First-principles data

r²SCAN+rVV10 gives trigonal CaLaN (P3m1, trigonal) a mean interband ε2 from 800 to 2500 nm of 24.

DFT (r2SCAN) gives tetragonal Nb14MoGa (P4/mmm, tetragonal) a mean interband ε2 from 800 to 2500 nm of 58.